DFT results

Calculations on Cr2PdTe6 [P-31m] with optB88-vdW yield a magnetic moment of 0.56 μB/atom.

Calculations on cubic double perovskite TaCrSr$_{2}$O$_{6}$ (AFM, alternating (111) planes) with DFT (PBEsol) yield a magnetic moment of 0.00 μB/atom.